Computed values

Compound; Space group; Method; Result
NaCu2S2; R-3m; r2SCAN+rVV10; "minimum principal-axis plasma energy ħω_p,min 0.53 eV; total solar absorptance of a smooth, flat surface 58 %; plasmonic quality factor −ε1/ε2 at 633 nm 0.00; R(633 nm) 20 %"
yttrium scandium cobalt silicide (YScCo₄Si₄); P4/mmm; DFT-r2SCAN; "minimum principal-axis plasma energy ħω_p,min 3.41 eV; median-to-maximum ratio of the plasma frequencies along the three principal axes 0.75"